Within r2SCAN, KBi2CuTe4 in P2/m is found to have a V/N of 34 Å^3/atom.